Simulation summary

## MgOs2O6 (space group P4_2/mnm, #136)
HSE06 results
net magnetic moment μ: 0.00 μ_B/atom

## HfMo2Mn (space group P4/nmm)
r2SCAN results
net magnetic moment μ: 0.00 μ_B/atom

## NiCoO3 (space group Fddd)
r2SCAN+U results
net magnetic moment μ: 0.00 μ_B/atom

## Zn5Cr2N7 (space group Cc, #9)
r2SCAN results
net magnetic moment μ: 0.07 μ_B/atom

## Ta2BC (space group Cmcm, #63)
r2SCAN results
net magnetic moment μ: 0.00 μ_B/atom

## C54 TiGe2 (space group Fddd)
r2SCAN results
net magnetic moment μ: 0.00 μ_B/atom

## Co3Ir4Sb (space group P4/mmm)
r2SCAN results
net magnetic moment μ: 0.43 μ_B/atom

## Zn2GeN2 (space group C2/m, #12)
r2SCAN results
net magnetic moment μ: 0.00 μ_B/atom

## FeSi2P4 (space group Pnnm, #58)
r2SCAN+rVV10 results
net magnetic moment μ: 0.00 μ_B/atom

## K8Ti9Te18 (space group Cm)
r2SCAN+rVV10 results
remark: the magnetic order is undecided
net magnetic moment μ: 0.23 μ_B/atom

## Tb2FeNiSi2 (space group Pmn2_1, #31)
r2SCAN results
remark: 4f moments left out
net magnetic moment μ: 0.00 μ_B/atom

## TiRuTeO7 (space group Pmn21)
r2SCAN+rVV10 results
net magnetic moment μ: 0.00 μ_B/atom